LAK on r2SCAN geometries gives an O atom (neighbours Zn at 1.96 Å (which has 4 O), Zn at 1.97 Å (4 O), In at 2.06 Å (4 O); 2.31 Å from the defect) at interstitial H (charge -1; as H on metal; nearest metals In at 1.8 Å, Zn at 2.0 Å, In at 2.2 Å, In at 2.7 Å and Zn at 2.8 Å) in amorphous InGaZnO4 (remark: such values missed their lab check; a learned potential made the glass; usually not the lowest form at this charge) a ¹⁷O NMR quadrupolar coupling parameter C_Q of -4.42 MHz and an EFG tensor asymmetry of 0.62.